Calculated properties

Q: What does PET-OMat-S (machine-learned potential) give for HgSiNP in P3m1 (-0.75% uniaxial strain along [11-20])?
A: The lowest optical phonon at the zone centre (negative if imaginary) is 62.02 cm⁻¹.

Task: estimate the AM05 result for B2 CuPd (+1% biaxial strain in the (001) plane) (remark: without LO-TO splitting).
Answer: highest zone-center phonon 230 cm-1